According to DFT (PBEsol), Hf₅Nb₃C₈ in P4/mmm (biaxially strained by -1.5% in the (100) plane) has an electronic DOS in a window of about ±0.4 eV centered on the Fermi energy of 0.246 states/eV per atom and an average of the two in-plane principal stresses (tension taken as positive) of -9.533 GPa.
According to DFT (PBEsol), KScZr₂O₆ in Amm2 has a me* of 1.47 mₑ.